Calculated properties

LAK on r2SCAN geometries run on a-GaZnO (Ga:Zn = 5:1), O atom (bonded to 3 Ga; 2.81 Å from the defect) at an O vacancy (charge 0; the missing O was bonded to 2 Ga and 1 Zn; nearest metals Zn at 1.6 Å, Ga at 1.7 Å, Ga at 1.7 Å, Ga at 3.2 Å and Ga at 3.7 Å) (remark: such values missed their lab check; a learned potential made the glass) finished: ¹⁷O quadrupole coupling constant (C_Q) = 4.42 MHz
TASK on r2SCAN+rVV10 geometries run on FE Hf0.5Zr0.5O2(111) (Pca2_1) between (111)-oriented platinum plates with no voltage across them, 6 cation planes thick, ordered alloy, fcc Pt strained to fit the film, abrupt single-domain model, polarization counted from cubic fluorite, with 1/2 O removed for each outermost cation at its top interface, polarized toward the top interface (remark: the same calculation in HSE06 missed its lab check; an electrode reconstructed) finished: conduction-band offset from the electrode Fermi level (P away from the interface) = 2.86 eV, n-type Schottky barrier with polarisation pointing towards the interface = 2.56 eV, E_F − E_V at the interface that the polarisation points away from = 2.46 eV, hole SBH at the interface on the head side of the polarization vector = 2.76 eV
r2SCAN meta-GGA run on bixbyite indium sesquioxide (Ia-3), cobalt on the indium site (Co(In)), on the In site with 6 O neighbours at a mean 2.18 Å, net spin 1 μB at charge +1 and 2 μB at charge 0, in a metastable form at charge 0 (remark: a lower electronic state was found; the host also self-traps holes; such energies were too low in their lab check) finished: classical (Franck-Condon) emission energy for radiative hole capture at charge 0 = 0.31 eV
HSE06 hybrid DFT run on 4H-SiC (P63mc), Al on Si's site next to interstitial O, in its lowest form at each charge (remark: not checked against measurements) finished: (+1/0) CTL above the VBM = 0.27 eV, pressure dependence of the (+1/0) level above E_V, d(E_T − E_V)/dP = 2 meV/GPa, rate of change with pressure of E_C − E_T for the (+1/0) level = 0 meV/GPa
r2SCAN meta-GGA run on PtSi (Pnma), (001) surface, MnP-type structure, axes b < a < c, 17.9 Å slab, cut between atomic planes 0.98 Å apart, with Si outermost on both sides, reconstructed in a cell of 5.61 × 7.22 Å, on one of the slab's two faces, for the outermost Si atom (remark: in r2SCAN the structure is unstable, or nearly so, even before it's strained) finished: Bader effective charge Q = 0.56 e, shortest Si-Pt interatomic distance = 2.486 Å
optB88-vdW//rev-vdW-DF2 run on RhCl(CO)2 on Al/Rh-terminated RhAl(110) with 5.9 preadsorbed Cl atoms/nm², 1.01 nm² cell (remark: the same calculation in rev-vdW-DF2 missed its lab check on clean surfaces; an adsorbed state may be short-lived) finished: adsorption energy (negative values indicate binding) = -2.18 eV
LAK on r2SCAN geometries run on CdTe (F-43m) with In on 3.12% of the Cd sites (4.5×10²⁰ cm⁻³), periodic array of neutral dopants, at the undoped r2SCAN+rVV10 lattice, no spin-orbit coupling (remark: not checked against measurements; its carriers are neither clearly free nor bound) finished: change in VBM energy due to doping, with the host atom cores as reference = -0.015 eV, unfolded spectral weight of the valence band maximum = 100 %, In share of the VB edge = 0.2 %, exchange splitting of the valence band maximum (minority minus majority spin) = 0.009 eV
r2SCAN+rVV10 run on adsorbate-free cubic-phase TaN(100) with structural distortion, Cl atom (bonded to Si, and to Ta of the surface; Cl-Si 2.50 Å, Cl-surface Ta 2.52 Å; one of 3 alike) of intact adsorbed Si2Cl6, coverage 0.65 per nm² (remark: the thin slab distorts; the surface is metastable, as it has a lower form; partly dissociated, with a bond stretched by over 18%) finished: perpendicular height above the outermost heavy atom of the adsorbate-free substrate = 1.9 Å